DFT results

optB88-vdW//rev-vdW-DF2 gives atomic I adsorbed on Rh(111) precovered with 1.3 hfac per nm² (1.57 nm² cell, hfac: hexafluoroacetylacetonate) (remark: the same calculation in rev-vdW-DF2 missed its lab check on clean surfaces; the clean surface's cell may differ in width) a ΔE<sub>ads</sub> relative to the clean surface (positive = weaker adsorption) of -0.11 eV.

rev-vdW-DF2 predicts that O<sub>2</sub> adsorbed on a Ru(10-15) slab already carrying 2.4 Me-amd per nm² (1.69 nm² cell, Me-amd: N,N'-dimethylacetamidinate) (remark: this method missed its lab check on clean surfaces; an adsorbed state may be short-lived; it may split as it lands; the clean surface's cell may differ in width) has a ΔE<sub>ads</sub> relative to the clean surface (positive = weaker adsorption) of 0.37 eV.